Simulation summary

* Ba₂Cu₃O₅ (No. 65): DFT (r2SCAN) computed E_gap 0.0 eV
* Cs2UBr6 (Fm-3m): DFT (r2SCAN) maximum local spin moment 2.110 μB
* Sc2IrO6 (P42/mnm), Sr substituting for Sc, 1 in 8: DFT-PBEsol average DOS within approximately ±0.4 eV of the Fermi level 0.623 states/eV per atom
* LaAuCu2, (11-20) film, about 9 Å thick (on the ordered crystal's own axes), with Ag for the outermost Au: hybrid DFT (HSE06) (remark: doubtful: this k-mesh is coarse for a metal) WF 3.6 eV
* La₃NiSn (No. 194), (10-10) surface plane, 12.8 Å film: DFT (r2SCAN) surface formation energy 0.6 J/m2
* MgPb₂S₂Se (No. 139), neutral vacancy on the lead sublattice, 30-atom cell, from the pure elements: BEEF-vdW (remark: doubtful: it includes the strain energy of another functional's geometry) defect formation energy 2.3 eV
* Nb₅Ir₄Rh (No. 123), palladium dopant on a rhodium site, 1 in 4: vdW-DF3-opt1 substitution energy E_sub 0.2 eV
* Cd₂SeTe (No. 129), (100) surface plane, 8.3 Å film: PET-MAD-S 1.6 (machine-learned potential) surface formation energy 0.1 J/m2